Simulation summary

Formula & System & Theory & Remark & Isotropic component of the ¹⁷⁷Hf hyperfine tensor [MHz] & Axial part (A∥ − A_iso)/2 of the ¹⁷⁷Hf hyperfine tensor [MHz] \\
\hline
baddeleyite-type hafnium oxide & oxygen divacancy, charge -3, spin 1/2, on the O site with 4 Hf at a mean 2.20 Å and the O site with 4 Hf at a mean 2.20 Å, about Ci symmetry, nucleus: Hf with 7 O at 2.06 to 2.26 Å, 3.37 Å from the atom with the most spin, mean of 2 alike & hybrid DFT (HSE06) & hardly checked against measurements for such a metal; the orbital term is left out, and may be large; the isotropic part lacks core polarization & 11.2 & -0.18 \\